G0W0@ωB97X-D3(BJ)//ωB97X-D3(BJ) gives gaseous Sb(iPr)Cl2 (name: dichloro(isopropyl)antimony) (remark: not checked against measurements) a binding energy of occupied level 8 (counted from the highest, with levels of like energy grouped) of 14.1 eV, a binding energy of occupied level 9 (counted from the highest, with levels of like energy grouped) of 14.6 eV, a binding energy of occupied level 10 (counted from the highest, with levels of like energy grouped) of 15.3 eV, a binding energy of occupied level 11 (counted from the highest, with levels of like energy grouped) of 15.9 eV, a binding energy of occupied level 12 (counted from the highest, with levels of like energy grouped) of 17.6 eV and a binding energy of occupied level 13 (counted from the highest, with levels of like energy grouped) of 19.9 eV.

r²SCAN+rVV10 predicts that an unsupported (0001) film of hexagonal (P-3m1) La₂O₃, 4 cation layers thick (p(2×2), on each face 3 O each exchanged for 2 F per 53 Å² cell, hkl on a = 3.9, b = 3.9, c = 6.1 Å) (remark: not checked against measurements; the film left that phase as it relaxed, and what it became depends on the search; the phase may yet survive in DFT) has an effective coordination number in cation layer 1 (counted from the surface, mean of both faces) of 6.1 and an effective coordination number in cation layer 2 (counted from the surface, mean of both faces) of 6.4.

DFT-r2SCAN predicts that an O atom (bonded to 1 Ga and 2 Zn; 3.51 Å from the defect) at an O vacancy (charge 0; the missing O was bonded to 4 Zn; nearest metals Zn at 1.6 Å, Zn at 1.8 Å, Zn at 1.8 Å, Zn at 2.9 Å and Zn at 3.1 Å) in a-In–Ga–Zn–O with cation ratio In:Ga:Zn = 1:3:6 (remark: not checked against measurements; a learned potential made the glass; with the core hole its sign may differ) has an initial-state O 1s binding-energy shift (relative to its element's mean in the defect-free film) of 0.08 eV and an initial-state O 1s binding-energy shift (relative to the same atom without the defect) of 0.03 eV.

HSE06 at r²SCAN's lattice gives the complex formed by an aluminum atom occupying an yttrium lattice site and an aluminum atom occupying an yttrium lattice site in C-type yttrium(III) oxide (charge 0, C1 symmetry, local vibrational mode: the 2nd highest of 3, mainly a stretch of O-Al) (remark: its lab check passed, but had no case like this; the structure may be metastable in r2SCAN; may lie within the host's longitudinal optical band) a harmonic wavenumber of 644 cm-1.

r²SCAN ΔSCF on r²SCAN+rVV10 geometries gives a C atom (bonded to 3 H and C; 2.6 Å above the adsorbate-free surface's top heavy atom) of intact adsorbed AlEt3 on bare (0001)-oriented β-Si₃N₄ surface (surface coverage 0.67 nm⁻²) (remark: its lab check passed, but had no case like this; the surface is metastable, as it has a lower form; at best metastable, as a reacted form is lower) a core-level C 1s binding energy (from the vacuum level of the adsorbate-free surface, calibrated to one measured line) of 290.93 eV.

r²SCAN+rVV10 predicts that the etch step *HfF + HF(g) → *HfF-F + H (on 1 O), where F is shared with Hf (HF splitting its H-F bond; once the site has reacted with 1 HF) on m-HfO₂(-111), clean surface (periodic surface cell, 1.31 nm² in area) (remark: the saddle covers only a later part of the step) has a Bader charge of the reacting Hf atom at the transition state of 2.77 e, a Bader charge of the reacting O atom at the transition state of -1.32 e, a Bader charge of the reacting F atom at the transition state of -0.78 e and a Bader charge of the reacting H atom at the transition state of 0.63 e.

r²SCAN+rVV10//rev-vdW-DF2 gives SiCl₄* → SiCl₃* + Cl* on the Ni-terminated (100) surface of δ-Ni₂Si (b < a < c setting) with 3.8 SiCl/nm² preadsorbed (slab area 1.05 × 10⁻¹⁴ cm² per cell) (remark: the same calculation in rev-vdW-DF2 missed its lab check on clean surfaces' barriers; the saddle is mainly another motion than the bond's breaking) an activation barrier from the adsorbed reactant of 0.40 eV and a reverse activation barrier from the separately adsorbed products of 1.62 eV.

transition-state theory with Eckart tunneling on PBE0-D3(BJ)//ωB97X-D3(BJ) gives the bimolecular gas-phase exchange RuOF₄ + TiCl₄ → RuOClF₃ + TiCl₃F (remark: not checked against measurements) a log10 of the rate constant in cm³ molecule⁻¹ s⁻¹ (100 °C, high-pressure limit) of -17.1, a log10 of the rate constant in cm³ molecule⁻¹ s⁻¹ (200 °C, high-pressure limit) of -16.5, a log10 of the rate constant in cm³ molecule⁻¹ s⁻¹ (300 °C, high-pressure limit) of -16.1 and a log10 of the rate constant in cm³ molecule⁻¹ s⁻¹ (400 °C, high-pressure limit) of -15.8.

DD-PBE0 on HSE06 geometries gives the complex formed by a magnesium atom occupying a gallium lattice site and a silicon atom occupying a gallium lattice site in monoclinic gallia (charge +1, spin 1/2, on the Ga site with 4 O at a mean 1.84 Å and the Ga site with 6 O at a mean 2.00 Å, about C1 symmetry, nucleus: Ga with 4 O at 1.82 to 1.86 Å, 3.27 Å from the atom with the most spin) a quadrupole coupling eQVzz/h of ⁶⁹Ga of -23.4 MHz and a net spin on the atom (in its Voronoi cell) of -0.001 electrons.

HSE06 (partly with r²SCAN force constants) + T-matrix and Boltzmann transport predicts that Ag on Zn's site in wurtzite ZnO in P63mc (charge -1, no free-carrier scattering, 1e20 defects/cm³) (remark: the same calculation in r2SCAN missed its lab check on dopants that give free carriers; the defect's scattering is probably a little low) has a mean phonon-defect scattering rate (1.5 THz) of 260 ns⁻¹, a mean phonon-defect scattering rate (2 THz) of 33 ns⁻¹, a mean phonon-defect scattering rate (3 THz) of 57 ns⁻¹ and a mean phonon-defect scattering rate (4 THz) of 59 ns⁻¹.

DD-r²SCAN gives an interstitial nitrogen atom in hafnium zirconate in No. 7 (total spin moment of 0 μB in the +5 charge state and 1 μB in the +4 charge state, with a metastable structure in the +5 charge state) (remark: a lower electronic state was found; one charge is never the lowest (negative U); an unsure charge correction; the carrier changes its orbital on the way; a lower structure may be missing; the host also self-traps holes; such barriers missed their lab check, and real ones can be far lower) a classical capture barrier from the configuration-coordinate curves (hole capture at charge +4) of 0.26 eV and a Marcus capture barrier (hole capture at charge +4) of 0.20 eV.

r²SCAN+rVV10 gives the band of the Mo-Cl stretch of Cl bonded to Mo (mixed with the W-O stretch of O bonded to Mo and W; one mode per cell) at the reacting site after the step MoO2Cl2 → MoO2Cl* + Cl* on clean (001) facet of m-WO₃ (computational cell 1.1 nm² in area) (remark: the product may have lower forms) a mean length of the stretching bonds of 2.230 Å, a Cartesian force constant between the bond's two atoms (along the bond) of 18.2 eV/Å² and a share of the named motion in the band of 69 %.